DFT results

crystal, case, method, remark, thermodynamic transition level ε(0/-1) relative to the valence band maximum of amorphous In3GaZn2O8 [eV], "EC − Et (0/-1, a-In3GaZn2O8) [eV]", thermodynamic transition level ε(0/-1) relative to the valence band maximum of amorphous HfO2 [eV], "EC − Et (0/-1, a-HfO2) [eV]"
interstitial oxygen near the interface between amorphous HfO2 and the underlying amorphous In3GaZn2O8, "0.5 Å into the amorphous In3GaZn2O8 from interface 2, bonded to 1 Hf + 1 O + 2 Zn at charge 0, bonded to 2 Hf + 1 Zn at charge -2", HSE06 hybrid DFT, one site in one model; a metastable level; the glass itself may hold the carrier; includes a wider rearrangement of the stack; the defect moves or rebonds away from this site; this method missed its lab check, 2.23, 0.04, 2.21, 3.34